First-principles data

- C on O's site with added H near the interface of amorphous SiO2 on amorphous InGaZnO4, 2.2 Å into the amorphous InGaZnO4 from interface 2: HSE06 (remark: one site in one model; shallow levels aren't counted; the passivant doesn't stay bonded at the defect; includes a wider rearrangement of the stack) most stable charge state over the full EF range of the a-InGaZnO4 bandgap 7 e
- V_O–Cl complex near the a-HfO2/a-InGaZnO4 interface, in the amorphous HfO2, 0.0 Å away from interface 1: HSE06 (remark: one site in one model; shallow levels aren't counted; includes a wider rearrangement of the stack) most stable charge state over the full EF range of the a-InGaZnO4 bandgap 1 e